{"formula": "gas-phase reaction BiCl2(OiPr) → BiCl2 + OiPr", "xc": "PBE0-D3(BJ)", "R(Bi-O_LG) in the reactant, LG = leaving group [Å]": 2.021, "sum of Wiberg-Mayer bond orders to the leaving ligand": 0.81, "relaxed force constant of the breaking bond [N/m]": 307, "Q_Bader(L), L = leaving ligand, reactant geometry [e]": -0.55, "electronic dissociation energy with fragments kept at their geometries in the reactant [kJ/mol]": 287}
{"formula": "gas-phase reaction BiMe2(OMe) → BiMe2 + OMe", "xc": "PBE0-D3(BJ)", "R(Bi-O_LG) in the reactant, LG = leaving group [Å]": 2.079, "sum of Wiberg-Mayer bond orders to the leaving ligand": 0.73, "relaxed force constant of the breaking bond [N/m]": 253, "Q_Bader(L), L = leaving ligand, reactant geometry [e]": -0.61, "electronic dissociation energy with fragments kept at their geometries in the reactant [kJ/mol]": 263}